Computed values

HSE06 ΔSCF on r2SCAN+rVV10 geometries predicts that a C atom (in C12H33HfN4; bonded to 3 H and N; 1.6 Å above the adsorbate-free surface's top heavy atom; one of 2 alike) of reacted Hf(NEtMe)4 (turned into C12H33HfN4 (with H from the slab, on O)) on α-quartz SiO2(0001) with a geminal silanol density of 9.7 nm⁻² (coverage 0.70 per nm²) (remark: not checked against measurements; other products may be lower) has a C 1s CLS referenced to C bonded to 3 H and N in free Hf(NMeEt)4, average of 4 like atoms of -0.64 eV.